DFT results

r2SCAN predicts that K₄Ag₂SbBi (space group Amm2, no. 38) has a lattice constant a of 6.314 Å, a lattice constant b of 10.57 Å and a lattice constant c of 8.396 Å. PBEsol predicts that Co_Ga in AgGaTe₂ (space group I4̄2d, no. 122) (1/8 substitution) has a lattice constant a of 6.225 Å, a lattice constant c of 12.11 Å, a mean distance from the doped site to its 4 nearest neighbours of 2.468 Å and a change in volume per atom of -1.625 %. PBEsol gives vacancy-ordered double perovskite Rb2SnBr6 (space group Fm-3m) a lattice constant a of 10.63 Å, a density of 4.256 g/cm³, a mean distance to the nearest neighbour of 2.870 Å and a mean distance from Rb to its 12 nearest neighbours of 3.757 Å. Experiment gives it a = 10.6 Å (J1_1 (K2PtCl6 type), diffraction). r2SCAN gives Cd_Ga (3-fold site) in Ba₂Sr₃InGa₅ (space group P6̄m2, no. 187) (1/20 substitution) a lattice constant a of 5.939 Å, a lattice constant c of 10.72 Å, a mean distance from the doped site to its 3 nearest neighbours of 2.763 Å and a change in volume per atom of 0.951 %. r2SCAN gives As substituting for Be in BeTe (space group F-43m) (1 in 27) a lattice constant a of 5.693 Å, a mean distance from the doped site to its 4 nearest neighbours of 2.772 Å and a change in volume per atom of 1.836 %. r2SCAN predicts that Cd_Nb (site 2 of 2) in NbPt₃ (space group P2₁/m, no. 11) (1/8 substitution) has a lattice constant a of 4.908 Å, a lattice constant b of 5.588 Å, a lattice constant c of 9.329 Å, a mean distance from the doped site to its 12 nearest neighbours of 2.861 Å and a change in volume per atom of 0.410 %. r2SCAN predicts that Sn_Pt in NaPt₃O₄ (space group Pm3̄n, no. 223) (1/12 substitution) has a lattice constant a of 5.729 Å, a mean distance from the doped site to its 4 nearest neighbours of 2.077 Å and a change in volume per atom of 1.555 %. r2SCAN predicts that a two-dimensional structure of LaOAt has a lattice constant a of 4.190 Å and a height between the outermost atoms of 6.390 Å. r2SCAN gives Sc₂SbBi (space group Pbcm, no. 57) a lattice constant a of 8.414 Å, a lattice constant b of 7.284 Å, a lattice constant c of 7.001 Å, a density of 6.513 g/cm³, a mean distance to the nearest neighbour of 2.975 Å and a shortest distance between two atoms of 2.963 Å. r2SCAN predicts that CoNiCuAl₃ (space group P4mm, no. 99) has a lattice constant a of 2.875 Å and a lattice constant c of 8.707 Å. r2SCAN gives Al₇N₄P₃ (space group Cm, no. 8) a lattice constant a of 14.49 Å, a lattice constant b of 3.404 Å and a lattice constant c of 8.407 Å. r2SCAN predicts that LaCoAl6 (space group P4/mmm) has a lattice constant a of 4.208 Å and a lattice constant c of 8.363 Å.